Computed values

DFT-HSE06 gives CsSbCl6 in R-3m a formation energy of -1.15 eV/atom.
DFT-PBEsol predicts that SrIr2O6 in P-31m has a density of states within about 0.2 eV of the Fermi energy of 0.836 states/eV per atom, a spin polarization around the Fermi energy of 12.24 % and a largest single-site spin moment (m_max) of 0.349 μB.
DFT-r2SCAN gives LiHg2GaTe4 in I-42m a formation energy of -0.47 eV/atom.
PET-MAD-S 1.6 (machine-learned potential) predicts that intermetallic Pd5ZnBi in P4/mmm has a G_Hill of 40.48 GPa, an isotropic Young's modulus in the Voigt–Reuss–Hill (VRH) scheme of 109.8 GPa, an elastic constant C11 of 162.7 GPa, an elastic constant C12 of 93.53 GPa, an elastic constant C13 of 116.8 GPa and an elastic constant C33 of 166.0 GPa.
PBEsol+D3(BJ) gives ordered Rb0.5K2.5P in P3m1 (remark: doubtful: the gap is so narrow that the bands may be inverted) a hole effective mass (harmonic mean over directions) of 1.546 mₑ.
HSE06+D3(BJ) gives TiPt2S2Se4 in P-3m1 (+1% biaxial strain in the (0001) plane) a theoretical VBM–CBM gap of 0.00 eV.
TM predicts that YTi2N3 in I4/mmm has a volume per atom of 11.3 Å³/atom.
SOGGA predicts that intermetallic Sc2Ni2Zn in Immm (at 6 GPa) has a volume per atom of 14.6 Å³/atom.